Simulation summary

We ran harmonic transition-state theory on optB88-vdW//rev-vdW-DF2 on Ru(C6H6)(chd)* → Ru(cyclo[CCHCHCHCHCH])(chd)* + H* on Ru(10-15), NH precoverage 5.9 nm⁻² (1.69 nm² cell, chd: 1,3-cyclohexadiene) (remark: the same calculation in rev-vdW-DF2 missed its lab check on clean surfaces' barriers; the layer rearranges into a higher form than its reference, and a lower one may exist; the search may have missed a lower arrangement of the layer; may be too fast, as any rise to the separated fragments isn't counted) and found that its lg(k_fwd/s⁻¹) at 200 °C is 7.5, its lg(k_fwd/s⁻¹) at 300 °C is 8.4, its lg(k_fwd/s⁻¹) at 400 °C is 9.1 and its log10 of the probability of reaction per impinging gas molecule at 300 °C, provided the layer does not block it is 0.0.

We ran harmonic transition-state theory on r2SCAN+rVV10//rev-vdW-DF2 on the reaction Ti(N(CH3)2)2Cl2* → Ti(N(CH3)2)2Cl* + Cl* on Si-terminated C49-TiSi2(021) (axes a < c < b) (remark: the same calculation in rev-vdW-DF2 missed its lab check on barriers; no saddle, as the path falls straight to the products) and found that its lg(k_fwd/s⁻¹) at 200 °C is 11.9, its lg(k_fwd/s⁻¹) at 300 °C is 11.9, its lg(k_fwd/s⁻¹) at 400 °C is 12.0, its log10 of the reverse reaction rate per site in s⁻¹ at unit coverages and 300 °C is 8.0 and its log10 γ at 300 °C, γ = reaction probability per gas-surface collision is 0.0.

We ran harmonic transition-state theory on r2SCAN+rVV10//rev-vdW-DF2 on the reaction Al(N(CH3)2)2(dmap)* → Al(N(CH3)2)2* + dmap* on Al-terminated Ni2Al3(10-11) (dmap: 1-dimethylamino-2-propoxide) (remark: the same calculation in rev-vdW-DF2 missed its lab check on barriers; the barrier may be too low, as DFT didn't follow the whole path) and found that its lg(k_fwd/s⁻¹) at 200 °C is 6.3, its lg(k_fwd/s⁻¹) at 300 °C is 7.5, its lg(k_fwd/s⁻¹) at 400 °C is 8.4, its log10 of the reverse reaction rate per site in s⁻¹ at unit coverages and 300 °C is 6.2 and its log10 γ at 300 °C, γ = reaction probability per gas-surface collision is 0.0.

We ran harmonic transition-state theory on optB88-vdW//rev-vdW-DF2 on the loss of one H atom from adsorbed Hf(NH)Cl2 to the Hf/N-terminated HfN(100) surface, leaving HfNCl2* and H* (remark: the same calculation in rev-vdW-DF2 missed its lab check on barriers; the barrier may be too low, as DFT didn't follow the whole path) and found that its lg(k_fwd/s⁻¹) at 200 °C is 3.4, its lg(k_fwd/s⁻¹) at 300 °C is 5.0, its lg(k_fwd/s⁻¹) at 400 °C is 6.1 and its log10 of the reverse reaction rate per site in s⁻¹ at unit coverages and 300 °C is 3.3.

We ran harmonic transition-state theory on optB88-vdW//rev-vdW-DF2 on the reaction Al(N(CH3)2)(hfac)* → Al(hfac)* + N(CH3)2* on Al/Cu-terminated η2-CuAl(001) (axes b < c < a) (hfac: hexafluoroacetylacetonate) (remark: the same calculation in rev-vdW-DF2 missed its lab check on barriers; the saddle has no imaginary mode on a rigid slab) and found that its lg(k_fwd/s⁻¹) at 200 °C is 2.6, its lg(k_fwd/s⁻¹) at 300 °C is 4.5, its lg(k_fwd/s⁻¹) at 400 °C is 5.9 and its log10 of the reverse reaction rate per site in s⁻¹ at unit coverages and 300 °C is 8.9.

We ran harmonic transition-state theory on rev-vdW-DF2 on the elementary step CHCHCHC* + * → CCHCHC* + H* on Rh(100) (remark: this method missed its lab check on barriers) and found that its lg(k_fwd/s⁻¹) at 200 °C is 11.2, its lg(k_fwd/s⁻¹) at 300 °C is 11.6, its lg(k_fwd/s⁻¹) at 400 °C is 12.0 and its log10 of the reverse reaction rate per site in s⁻¹ at unit coverages and 300 °C is 6.7.

When the reaction cyclo[CH(SiCl2)CHCHCHCH]* → cyclo[CH(SiCl)CHCHCHCH]* + Cl* on Si-terminated HfSi(210) (axes b < c < a) is calculated with harmonic transition-state theory on RPBE//rev-vdW-DF2, the lg(k_fwd/s⁻¹) at 200 °C is 12.3, the lg(k_fwd/s⁻¹) at 300 °C is 12.4, the lg(k_fwd/s⁻¹) at 400 °C is 12.5 and the log10 of the reverse reaction rate per site in s⁻¹ at unit coverages and 300 °C is 7.4.

When the reaction CoCp2* → Co(cyclo[CCHCHCHCH])(Cp)* + H* on Co/Si-terminated CoSi(100) precovered with 6.4 Cl per nm² (1.56 nm² surface supercell) is calculated with harmonic transition-state theory on r2SCAN+rVV10//rev-vdW-DF2 (remark: the same calculation in rev-vdW-DF2 missed its lab check on clean surfaces' barriers; includes a transfer of charge that depends on the cell, and is probably overstated; the slab's lower magnetic state isn't used; may be too fast, as any rise to the separated fragments isn't counted), the lg(k_fwd/s⁻¹) at 200 °C is 5.1, the lg(k_fwd/s⁻¹) at 300 °C is 6.4 and the lg(k_fwd/s⁻¹) at 400 °C is 7.2.